Within rVV10, V$_{2}$Pt$_{2}$S$_{6}$TeSe (P1) (spins alternating (001) planes) is found to have a density of states within about 0.4 eV of the Fermi energy of 0.478 states/eV per atom, a highest spin magnetic moment among all atomic sites of 0.703 Bohr magnetons and an energy difference E − E$_{FM}$ (reference initialized as FM) of 49.49 meV per V atom. Zn$_{2}$Si$_{2}$PSb$_{2}$As (C2) (+4.5% biaxial strain in the (001) plane) was studied in mBEEF, where its calculated direct gap E$_{g}$,dir equals 0.463 eV. Within DFT (PBEsol), Hf$_{3}$TiC$_{2}$S$_{2}$ (P$\bar{6}$m2) is found to have a calculated band-gap energy of 0.00 eV. Within HISS+SOC, Hf$_{4}$NiGa (P4/mcc) is found to have a density of states within about 0.4 eV of the Fermi energy of 0.763 states/eV per atom. TaNbPt$_{8}$ (Cmmm) was studied in HSE06 hybrid DFT, where its V/N equals 15.5 Å³/atom. Within r2SCAN meta-GGA, NaUO$_{4}$ (R$\bar{3}$m) (+2.4% biaxial strain in the (0001) plane) (remark: without LO-TO splitting) is found to have a highest-frequency Γ mode without LO–TO splitting of 774 1/cm. HfPtO4 (Cmmm) (started as Cmmm) was studied in rev-vdW-DF2, where its energy per atom referenced to the I41md structure equals -17.95 meV/atom. SnGe$_{2}$SeTe$_{2}$ (P$\bar{3}$m1) (+3% biaxial strain in the (11-20) plane) was studied in DFT-LDA, where its density of states within about 0.2 eV of the Fermi energy equals 0.032 states/eV per atom. Fe$_{11}$Si (Cmmm) (at 3 GPa) was studied in DFT (PBEsol), where its V/N equals 10.7 Å³/atom. Within DFT (PBEsol), YZr$_{4}$TiGe$_{4}$ (P4/m) is found to have a formation energy per atom of -0.81 eV per atom. Within MACE-MPA-0 (machine-learned potential), Zr$_{4}$InBi (Cmmm) (+1% biaxial strain in the (100) plane) is found to have a V/N of 23.1 Å³/atom. Ag$_{3}$Sn$_{2}$Sb (P4/mmm) (on the lattice of Cu3Sn2Sb) was studied in r2SCAN meta-GGA, where its ⟨d$_{NN}$⟩ equals 2.909 angstrom and its average of the 12 shortest interatomic distances from the Ag site equals 2.991 angstrom.